DFT results

Q: What does PBE give for ZnSnF6 (Pm) (-4.5% biaxial strain in the (100) plane)?
A: The elastic strain energy is 20.88 meV atom⁻¹ and the mean in-plane stress σ$_∥$ (positive = tensile) is -4.728 GPa.

Q: What does PBE give for rhombohedral Hg$_5$Se$_2$Te$_3$ (R3m) ((001)-plane biaxial strain: +3%, cell clamped out of plane)?
A: The elastic strain energy is 15.19 meV atom⁻¹ and the mean in-plane stress σ$_∥$ (positive = tensile) is 2.198 GPa.

Q: What does PBEsol give for a sheet of GeTe (+1% biaxial strain in its plane)?
A: The elastic strain energy is 1.491 meV atom⁻¹ and the mean in-plane 2D stress (positive = tensile) is 0.641 N/m.

Task: estimate the MACE-MPA-0 (machine-learned potential) result for monoclinic Cd$_4$HgS$_2$Te$_3$ (Cm) (under biaxial strain of -2% in the (100) plane).
Answer: elastic strain energy 4.711 meV atom⁻¹ and mean in-plane stress σ$_∥$ (positive = tensile) -1.170 GPa

Q: What does LDA give for SrRuO3 (I4/mcm) (+2.4% uniaxial strain along [110], other dimensions held) (remark: doubtful)?
A: The elastic strain energy is 5.352 meV atom⁻¹.

Task: estimate the SevenNet-l3i5+D3(BJ) (machine-learned potential) result for Hf2Zr3O10 (R-3m) (+3% biaxial strain in the (11-20) plane, other dimensions held).
Answer: elastic strain energy 32.43 meV atom⁻¹ and mean in-plane stress σ$_∥$ (positive = tensile) 14.88 GPa

Task: estimate the CHGNet 0.3.0 (machine-learned potential) result for ZrCu (Pm-3m) (-1.5% biaxial strain in the (001) plane).
Answer: elastic strain energy 1.440 meV atom⁻¹ and mean in-plane stress σ$_∥$ (positive = tensile) -0.847 GPa

Task: estimate the PBEsol result for trigonal GaInSb$_2$ (P3m1) (under +4.5% shear between [11-20] and [1-100]).
Answer: elastic strain energy 4.593 meV atom⁻¹ and shear stress 1.024 GPa

Task: estimate the SevenNet-l3i5 (machine-learned potential) result for tetragonal HfO$_9$Sr$_3$Ti$_2$ (P4/mmm) (under biaxial strain of -1% in the (001) plane).
Answer: elastic strain energy 3.001 meV atom⁻¹ and mean in-plane stress σ$_∥$ (positive = tensile) -3.775 GPa

Task: estimate the PBE result for a sheet of In3GaSe4 (+4.8% uniaxial strain in its plane, at right angles to a shortest lattice vector).
Answer: elastic strain energy 11.22 meV atom⁻¹ and σ$_{2D}$ (uniaxial, tensile positive) 2.245 N/m

Task: estimate the MACE-MPA-0 (machine-learned potential) result for Mn2Fe2PdNi3 (Pmmm) (+1.5% uniaxial strain along [010], other dimensions held).
Answer: elastic strain energy 1.562 meV atom⁻¹ and uniaxial stress σ (positive in tension) 2.670 GPa

Task: estimate the SevenNet-l3i5 (machine-learned potential) result for tetragonal O$_8$Si$_2$TaY (I-4m2) (under uniaxial strain of +1% in the [100] direction).
Answer: elastic strain energy 1.164 meV atom⁻¹ and uniaxial stress σ (positive in tension) 3.228 GPa